Computed values

TiTa2Mo intermetallic (No. 216) by hybrid DFT (HSE06) -> computed Eg 0.0 eV
WRh intermetallic (No. 123) by DFT (LDA) -> DOS within ~0.2 eV of EF 0.462 states/eV per atom, ⟨vF⟩ 7.823 10⁵ m/s, polarization-averaged intraband plasma energy 7.427 eV, intraband plasma frequency ωp (E ∥ ab) 7.646 eV, intraband plasma energy for polarisation parallel to the c axis 6.967 eV, bulk resistivity × MFP, directional mean 7.443 10⁻¹⁶ Ω m²
TiAl3-type Pd3In (No. 139), +2% biaxial strain in the (110) plane by SOGGA -> volume per atom 16 A^3/atom
ScTlSnBr6 (P312), +1.5% uniaxial strain along [1-100] by DFT (PBEsol) -> energy relative to the unstrained structure 0.273 meV per atom, σ_uniaxial (tensile > 0) 0.173 GPa